Task: estimate the r2SCAN+D4 result for monoclinic ScHO (space group P21/c, monoclinic).
Answer: V/N 11.0 Å^3/atom

Q: What does r2SCAN give for monoclinic TlAsS3 (space group P21/c, monoclinic)?
A: The V/N is 27.1 Å^3/atom.

Q: What does r2SCAN give for orthorhombic ZnTh2Si2 (space group Immm, orthorhombic)?
A: The V/N is 22.2 Å^3/atom.

Q: What does PBEsol give for trigonal TiSc2N3 (space group P-3m1, trigonal)?
A: The V/N is 10.4 Å^3/atom.

Task: estimate the r2SCAN result for orthorhombic SnIn3CsAs2 (space group Imm2, orthorhombic) (spin polarization neglected).
Answer: V/N 33.9 Å^3/atom

Task: estimate the r2SCAN result for orthorhombic Ag3Pd2Sr (space group Cmmm, orthorhombic).
Answer: V/N 20.3 Å^3/atom

Q: What does r2SCAN+rVV10 give for trigonal PbRb2F6 (space group P-3m1, trigonal)?
A: The V/N is 16.9 Å^3/atom.

Task: estimate the LDA result for rhombohedral ScGeS3 (space group R-3, rhombohedral).
Answer: V/N 20.4 Å^3/atom

Task: estimate the HSE06 result for CaMg2P2 (space group P-3m1).
Answer: V/N 21.6 Å^3/atom

Task: estimate the r2SCAN result for monoclinic Zn4Cu2PdYb2 (space group C2/m, monoclinic).
Answer: V/N 16.6 Å^3/atom

Q: What does r2SCAN+rVV10 give for orthorhombic HfRb2Se3 (space group Cmcm, orthorhombic)?
A: The V/N is 33.5 Å^3/atom.

Task: estimate the r2SCAN result for tetragonal PdNa2H4 (space group I4/mmm, tetragonal).
Answer: V/N 11.0 Å^3/atom

Task: estimate the r2SCAN result for orthorhombic PdLiNaSe2 (space group Cmc21, orthorhombic).
Answer: V/N 21.2 Å^3/atom

Q: What does r2SCAN give for hexagonal Pt3Ni3VSc (space group P63/mmc, hexagonal)?
A: The V/N is 13.6 Å^3/atom.

Task: estimate the r2SCAN result for hexagonal BeB2 (space group P63/mmc, hexagonal).
Answer: V/N 6.5 Å^3/atom

Task: estimate the r2SCAN+rVV10 result for K2In2Al3F13 (space group P2/m).
Answer: V/N 15.0 Å^3/atom